Simulation summary

1. Nb-Ga compound Nb4Ga3 in P6/mmm: DFT (LDA) calculated band gap E_g 0.00 eV